Calculated properties

At the r²SCAN level, ordered Sn₀.₂₅Si₀.₇₅O₂ in C2, #5 (remark: doubtful) shows an orientationally averaged effective hole mass (harmonic average) of 4.007 m₀.